| formula | symmetry | theory | G-modulus [GPa] | Young's modulus [GPa] |
|---|---|---|---|---|
| EuOs₃Si₃ | I4/mmm | r²SCAN | 104 | 260 |